Compound & Space group & Case & Method & Surface energy [J/m2] \\
\hline
Co3W & P-6m2 & (11-21) slab & DFT-r2SCAN & 2.2 \\
NiAs-type BiPt & - & (21-30) slab & DFT-r2SCAN & 0.7 \\